DFT results

| Crystal | Symmetry | System | Method | Result |
|---|---|---|---|---|
| Au2Ga2S3Se | P3m1 | on the lattice of In2Ga2S3Se | PBE+D3(BJ) | density of states within about 0.2 eV of the Fermi level 0.660 states/eV per atom |
| CuAu-ordered GaAs0.5Sb0.5 | - | (001) plane strained biaxially by +1% | DFT-PBEsol | energy relative to the unstrained cell 1.378 meV/atom; mean in-plane stress, positive in tension 0.874 GPa |
| Cu3Mg2CdAs4 | P-42m | - | DFT-PBEsol | density of states within about 0.2 eV of the Fermi level 0.452 states/eV per atom |
| MoReS4 (molybdenum rhenium sulfide) | - | 2D form, in-plane εxx = εyy = +0.8% | DFT-PBE | mean distance to the nearest neighbour 2.396 Å; height between the outermost atoms 3.228 Å; shortest distance from Re to its first shell of neighbours 2.380 Å; longest distance from Re to its first shell of neighbours 2.415 Å |
| Pd-Ni compound PdNi | No. 187 | - | DFT-PBEsol | calculated band gap 0.0 eV |
| Li2TaNbO6 (lithium tantalum niobium oxide) | No. 5 | (001) plane strained biaxially by -0.75% | DFT-r2SCAN | energy relative to the unstrained cell 1.203 meV/atom; mean in-plane stress, positive in tension -2.171 GPa |
| W-Pt-Pd compound W6PtPd | No. 123 | - | SevenNet-0 (machine-learned potential) | formation energy 0.0 eV/atom |
| Co2Ni | P-3m1 | - | DFT-PBEsol | calculated band gap 0.0 eV |